According to PBEsol, In$_2$SnO$_5$ in Cmcm, #63 (remark: without LO-TO splitting) has a maximum zone-center phonon frequency (no LO-TO splitting) of 733 cm-1. According to PET-OMat-S (machine-learned potential), Ge$_3$Te$_4$ in C2/m, #12 (remark: without LO-TO splitting) has a maximum zone-center phonon frequency (no LO-TO splitting) of 192 cm-1. According to MACE-MPA-0 (machine-learned potential), Pd6Cu2Ge in P-62m (remark: without LO-TO splitting) has a maximum zone-center phonon frequency (no LO-TO splitting) of 208 cm-1. According to PET-OMAD-S (machine-learned potential), La$_3$P$_2$ in R$\bar{3}$m, #166 (remark: without LO-TO splitting) has a maximum zone-center phonon frequency (no LO-TO splitting) of 257 cm-1.